{"compound": "low-density a-InGaZnO₄ model with ρ = 5.24 g·cm⁻³", "system": "O atom (bonded to 2 In and 1 Zn; to 2 In and 2 Zn without the defect; 3.02 Å from the defect) at an O vacancy holding two H (charge 0; as two H on metals; the missing O was bonded to 2 Ga and 2 Zn; nearest metals Ga at 1.8 Å, Zn at 2.1 Å, Ga at 2.7 Å, Zn at 2.7 Å and Zn at 3.6 Å)", "method": "LAK on r2SCAN geometries", "remark": "such values missed their lab check; a learned potential made the glass; includes a lasting rearrangement of the glass", "¹⁷O quadrupole coupling constant (C_Q) [MHz]": 5.52}
{"compound": "amorphous indium gallium oxide with an atomic In:Ga ratio of 3:1", "system": "O atom (bonded to 4 In at 2.16 to 2.28 Å), defect-free, melt-quenched sample 2", "method": "r2SCAN with semicore states", "remark": "such values missed their lab check; a learned potential made the glass", "¹⁷O quadrupole coupling constant (C_Q) [MHz]": 1.50}
{"compound": "In-Ga-Zn oxide (amorphous, 2:3:1 metal atomic ratio)", "system": "O atom (bonded to 3 Ga at 1.83 to 1.96 Å), defect-free, melt-quenched sample 2", "method": "DFT-r2SCAN", "remark": "such values missed their lab check; a learned potential made the glass", "¹⁷O quadrupole coupling constant (C_Q) [MHz]": 5.23, "asymmetry parameter η of the electric field gradient tensor": 0.30}
{"compound": "In-Ga-Zn oxide (amorphous, 3:1:2 metal atomic ratio)", "system": "O atom (bonded to 4 In; 2.57 Å from the defect) at an O vacancy holding two H (charge 0; as two H on metals; the missing O was bonded to 4 In; nearest metals In at 1.9 Å, In at 2.2 Å, In at 2.4 Å, In at 2.4 Å and Ga at 3.4 Å)", "method": "HSE06 on r2SCAN geometries", "remark": "such values missed their lab check; a learned potential made the glass", "¹⁷O quadrupole coupling constant (C_Q) [MHz]": -1.83}